When the reaction Ru(chd)(CO)2* → Ru(CO)2* + chd* on Ru(10-15) (chd: 1,3-cyclohexadiene) is calculated with optB88-vdW//rev-vdW-DF2 (remark: this method puts whole depositions too far uphill), the energy change of the surface reaction, each species adsorbed on its own is -0.24 eV. We ran optB88-vdW//rev-vdW-DF2 on the reaction MoH2Cp2* + O* → MoH2(cyclo[CCHCHCHCH])(Cp)* + OH* on Mo(111) (remark: this method puts whole depositions too far uphill) and found that its energy change of the surface reaction, each species adsorbed on its own is -1.25 eV. We ran RPBE//rev-vdW-DF2 on the elementary step SiH(CH₃)₃* + * → Si(CH₃)₃* + H* on Cu(111) (remark: not checked against measurements) and found that its energy change of the surface reaction, each species adsorbed on its own is 0.16 eV. When the etch step (*O)2SiF2 + HCl(g) + H2O(g) → (*O)SiClF2 + *OH + H2O(g) (HCl breaking the Si-O back bond, with H2O as the proton's relay; once the site has reacted with 1 HF) on α-cristobalite SiO₂(101) with a single-silanol density of 4.9 × 10^14 cm⁻² (1.63 nm² cell) is calculated with HSE06-D3(BJ)//r2SCAN+rVV10 (remark: not checked against measurements), the ΔE (separated reactants → separated products) is 0.30 eV, the E_rxn at the best site found, isolated reactants to isolated products is 0.02 eV and the energy change from the separated reactants to the products as adsorbed, desorption not included is -0.33 eV. We ran optB88-vdW//rev-vdW-DF2 on CH₃CH(CH₃)NHCCH* → CH₃CH(CH₃)NCCH* + H* on Co/Si-terminated CoSi(100) (remark: not checked against measurements) and found that its energy change of the surface reaction, each species adsorbed on its own is 0.07 eV.